Simulation summary

With r2SCAN+D3(BJ)-ATM, we obtain for a neutral Ag vacancy in Pd2AgCu5 (space group I4/mmm) (32-atom cell) a DOS within ~0.4 eV of EF of 0.337 states/eV per atom.
Calculations on rhombohedral ScIr2Ga4 (space group #166) with BEEF-vdW yield a DOS within ~0.4 eV of EF of 0.452 states/eV per atom.
Calculations on trigonal Hf6PdAs2 (space group #157) with r2SCAN+SOC yield a DOS within ~0.4 eV of EF of 0.560 states/eV per atom.
With DFT-HSE06, we obtain for a neutral Al vacancy in Ni2ZnAl2 (space group P-3m1) (30-atom cell) a DOS within ~0.4 eV of EF of 0.336 states/eV per atom.
With DFT-r2SCAN, we obtain for neutral O in an interstitial position (O_i) in tetragonal CaMnRhP2 (space group #119) (cell size N_atoms = 25) a DOS within ~0.4 eV of EF of 0.408 states/eV per atom.
With DFT-r2SCAN, we obtain for a neutral Mo vacancy (V_Mo) in tetragonal W3MoGe4Si4 (space group #99) (cell size N_atoms = 48) a DOS within ~0.4 eV of EF of 0.187 states/eV per atom.
With r2SCAN-L, we obtain for Pd3Ag7 (space group P-1) a DOS within ~0.4 eV of EF of 0.290 states/eV per atom.
With DFT-PBEsol, we obtain for tetragonal Mn4Co5Ga (space group #123) a DOS within ~0.4 eV of EF of 0.799 states/eV per atom, a spin polarisation near the Fermi level of 71.19 % and a largest atomic spin magnetic moment of 2.729 Bohr magnetons.
Calculations on L12 VCo3 with DFT-PBEsol yield a DOS within ~0.4 eV of EF of 0.995 states/eV per atom.
With r2SCAN+rVV10, we obtain for Na substituting for Nb (site 2 of 2) in NbSe2 (space group P63/mmc) (1 in 12) a DOS within ~0.4 eV of EF of 0.521 states/eV per atom.
Calculations on Ti5Ru6Zn (space group Immm) with r2SCAN+SOC yield a DOS within ~0.4 eV of EF of 0.491 states/eV per atom.
With DFT-PBEsol, we obtain for tetragonal ScPd14Ag (space group #123) a DOS within ~0.4 eV of EF of 1.213 states/eV per atom.
Calculations on tetragonal U2Cu2As3O (space group #129) with DFT-r2SCAN yield a DOS within ~0.4 eV of EF of 0.694 states/eV per atom, a spin polarisation near the Fermi level of 84.70 % and a largest atomic spin magnetic moment of 2.244 Bohr magnetons.
Calculations on substitutional Pb on the In site (Pb_In) in monoclinic Pt3In (space group #12) (sublattice concentration 1/8) with DFT-r2SCAN yield a DOS within ~0.4 eV of EF of 0.603 states/eV per atom.
With AM05, we obtain for hexagonal Nb3S4 (space group #176) a DOS within ~0.4 eV of EF of 0.411 states/eV per atom.
With vdW-DF-cx, we obtain for tetragonal Hf5Te4 (space group #87) a DOS within ~0.4 eV of EF of 0.587 states/eV per atom.
With DFT-PBEsol, we obtain for trigonal LuRhSn (space group #157) a DOS within ~0.4 eV of EF of 0.550 states/eV per atom.
Calculations on Zr6Co4AgAu (space group I4/mmm) with TM (remark: doubtful: the cells may be in different spin or electronic states, so their differences needn't come from the stated change) yield a DOS within ~0.4 eV of EF of 1.144 states/eV per atom.
Calculations on orthorhombic Ti2MoC3 (space group #62) with DFT-r2SCAN yield a DOS within ~0.4 eV of EF of 0.330 states/eV per atom.
Calculations on Ba4GeP (space group Fddd) with mBEEF yield a DOS within ~0.4 eV of EF of 0.503 states/eV per atom.
Calculations on substitutional vanadium on the Ti site in tetragonal Zr2TiC3 (space group #139) (sublattice concentration 1/5) with HSE03 yield a DOS within ~0.4 eV of EF of 0.145 states/eV per atom.
Calculations on monoclinic Hf5Zr7Fe2Ni2 (space group #5) with DFT-PBEsol yield a DOS within ~0.4 eV of EF of 1.051 states/eV per atom, a spin polarisation near the Fermi level of -1.42 %, a largest atomic spin magnetic moment of 0.355 Bohr magnetons and an energy relative to the composition-weighted average of Hf6FeNi and Zr6FeNi in their I4/mmm forms of 14.37 meV/atom.
With optPBE-vdW, we obtain for substitutional Zr on the Sr site (Zr_Sr) (site 1 of 2) in rhombohedral Sr2CuGa (space group #160) (sublattice concentration 1/14) a DOS within ~0.4 eV of EF of 0.834 states/eV per atom.
With DFT-r2SCAN, we obtain for substitutional In on the Pd site (In_Pd) (4-fold site) in orthorhombic Sr2PtPd3Si4 (space group #21) (sublattice concentration 1/9) a DOS within ~0.4 eV of EF of 0.421 states/eV per atom.
Calculations on tetragonal AuCuIn (space group #107) with rMS-RPBEl yield a DOS within ~0.4 eV of EF of 0.310 states/eV per atom.
Calculations on substitutional Mn on the Ti site (Mn_Ti) (8-fold site) in tetragonal Ti3MoRh2 (space group #123) (sublattice concentration 1/12) with DFT-PBEsol yield a DOS within ~0.4 eV of EF of 0.720 states/eV per atom, a spin polarisation near the Fermi level of 0.60 %, a cell spin magnetic moment of 4.658 Bohr magnetons and a largest atomic spin magnetic moment of 3.763 Bohr magnetons.
Calculations on substitutional Pb on the In site (Pb_In) in hexagonal Ti5In3 (space group #193) (sublattice concentration 1/12) with DFT-PBEsol yield a DOS within ~0.4 eV of EF of 1.145 states/eV per atom.
Calculations on neutral Cu on the In site (Cu_In) in tetragonal CuInSn (space group #129) (cell size N_atoms = 24) with DFT-PBEsol yield a DOS within ~0.4 eV of EF of 0.381 states/eV per atom.
Calculations on orthorhombic Ni2In5Au3Ag2 (space group #44) with DFT-PBEsol yield a DOS within ~0.4 eV of EF of 0.391 states/eV per atom.
Calculations on tetragonal Ti3O4 (space group #139) with DFT (LDA) yield a DOS within ~0.4 eV of EF of 0.381 states/eV per atom.
Calculations on In substituting for Sn in La3Y2Sn3 (space group P63/mcm) (1 in 12) with DFT-PBEsol yield a DOS within ~0.4 eV of EF of 1.044 states/eV per atom.
With rMS-RPBEl, we obtain for hexagonal Hf4C2SbTe (space group #187) a DOS within ~0.4 eV of EF of 0.324 states/eV per atom.